Simulation summary

the decomposition of SiH4* to SiH3* + H* over silicon-terminated NiSi2(111) with preadsorbed chlorine (7.8 atoms/nm²) (1.15 nm² of surface per periodic cell) was studied in r2SCAN+rVV10//rev-vdW-DF2 (remark: the same calculation in rev-vdW-DF2 missed its lab check on clean surfaces' barriers; the surface itself rearranges; the layer rearranges into a higher form than its reference, and a lower one may exist), where its forward barrier Ea,fwd, referenced to the adsorbed reactant equals 1.85 eV, its reverse Ea relative to isolated adsorbed products equals 0.84 eV, its energy of the activated complex relative to the reactant in the gas phase equals 1.70 eV and its change in transition-state energy from the clean surface, with both energies relative to the gas equals 1.14 eV.
the reaction O2* → 2 O* on Si-terminated Mo3Si(110) precovered with 17.0 O per nm² (1.35 nm² of surface per periodic cell) was studied in r2SCAN+rVV10//rev-vdW-DF2 (remark: the same calculation in rev-vdW-DF2 missed its lab check on clean surfaces' barriers; the surface itself rearranges; the layer rearranges into a lower form than its reference; an adsorbed state may be short-lived; it may split as it lands; the layer has a lower arrangement that the search missed; counts from the reactant's rearranged layer; the search may have missed a lower arrangement of the layer; may include a further rebuilding of the surface), where its forward barrier Ea,fwd, referenced to the adsorbed reactant equals 0.63 eV.
the reaction Al(N(CH3)2)F* → AlF* + N(CH3)2* on Al-terminated D023-ZrAl3(110) was studied in r2SCAN+rVV10//rev-vdW-DF2 (remark: the same calculation in rev-vdW-DF2 missed its lab check), where its forward barrier Ea,fwd, referenced to the adsorbed reactant equals 0.95 eV.
the decomposition of SiH3Cl* to SiH2Cl* + H* over silicon-terminated NbSi2(10-12) with preadsorbed bromine (6.5 atoms/nm²) (1.53 nm² of surface per periodic cell) was studied in optB88-vdW//rev-vdW-DF2 (remark: the same calculation in rev-vdW-DF2 missed its lab check on clean surfaces' barriers; the surface itself rearranges; the layer rearranges into a higher form than its reference, and a lower one may exist; getting through the layer probably has a higher barrier), where its forward barrier Ea,fwd, referenced to the adsorbed reactant equals 0.96 eV, its reverse Ea relative to isolated adsorbed products equals 0.67 eV and its energy of the activated complex relative to the reactant in the gas phase equals 0.58 eV.
Within r2SCAN+rVV10//rev-vdW-DF2, Mo(CH2CHCHCH2)3_ads → Mo(CH2CHCHCH2)2_ads + CH2CHCHCH2_ads on the Mo(110) slab (areal density of preadsorbed CH2CHCHCH2 = 1.7 nm⁻²) (1.75 nm² of surface per periodic cell) (remark: the same calculation in rev-vdW-DF2 missed its lab check on clean surfaces' barriers; the barrier may be far too high, as the path may not begin at the reactant's lowest pose; a lower path, on which other bonds change too, may exist; only an estimate, as no saddle converged) is found to have a forward barrier Ea,fwd, referenced to the adsorbed reactant of 2.52 eV.
Within RPBE//rev-vdW-DF2, the reaction Ta(NH3)(Cp)* → Ta(NH2)(Cp)* + H* on N-terminated ε-TaN(10-11) (remark: the barrier may be far too high, as the path may not begin at the reactant's lowest pose) is found to have a forward barrier Ea,fwd, referenced to the adsorbed reactant of 0.39 eV.
Within rev-vdW-DF2, the reaction Al(N(CH3)2)3* → Al(N(CH3)2)2* + N(CH3)2* on Al/Ni-terminated NiAl(110) precovered with 3.0 CH2CHCH2 per nm² (1.64 nm² cell) (remark: this method missed its lab check on clean surfaces' barriers; the layer rearranges into a higher form than its reference, and a lower one may exist) is found to have a forward barrier Ea,fwd, referenced to the adsorbed reactant of 0.94 eV, an energy of the activated complex relative to the reactant in the gas phase of -0.84 eV and a change in transition-state energy from the clean surface, with both energies relative to the gas of 1.04 eV.
Within optB88-vdW//rev-vdW-DF2, the reaction C2H5* → C2H4* + H* on Mo/Si-terminated tetragonal MoSi2(110) (remark: the same calculation in rev-vdW-DF2 missed its lab check) is found to have a forward barrier Ea,fwd, referenced to the adsorbed reactant of 0.68 eV.
Within optB88-vdW//rev-vdW-DF2, the elementary step Ni(CO)3* + * → Ni(CO)2* + CO* on Al-terminated Ni2Al3(10-11) (remark: the same calculation in rev-vdW-DF2 missed its lab check; a bond is so stretched that an adsorbate may be little more than its pieces) is found to have a forward barrier Ea,fwd, referenced to the adsorbed reactant of 0.27 eV.
the reaction SiFI3* → SiI3* + F* on Si/Ti-terminated C54-TiSi2(131) (axes a < b < c) was studied in rev-vdW-DF2 (remark: this method missed its lab check; an adsorbate has partly split; close to its periodic image, so may depend on the cell's size; the path may rise further; it probably has a faster way to split; only an estimate, as no saddle converged), where its forward barrier Ea,fwd, referenced to the adsorbed reactant equals 0.61 eV.
Within optB88-vdW//rev-vdW-DF2, the reaction ScCp3* → ScCp2* + (Cp)* on Al/Sc-terminated Al3Sc(111) precovered with 2.5 CH3CH(CH2)CH3 per nm² (2.03 nm² of surface per periodic cell) (remark: the same calculation in rev-vdW-DF2 missed its lab check on clean surfaces' barriers; the barrier may be too high, as the path starts above the reactants' lowest state; only an estimate, as no saddle converged) is found to have a forward barrier Ea,fwd, referenced to the adsorbed reactant of 0.66 eV.
the dissociation SiH4* → SiH3* + H* on the mixed Ni/Si-terminated NiSi(111) surface precovered with 1.9 dmap per nm² (1.54 nm² cell, dmap: 1-dimethylamino-2-propoxide) was studied in optB88-vdW//rev-vdW-DF2 (remark: the same calculation in rev-vdW-DF2 missed its lab check on clean surfaces' barriers; an adsorbed state may be short-lived; the layer has a lower arrangement that the search missed), where its forward barrier Ea,fwd, referenced to the adsorbed reactant equals 0.40 eV.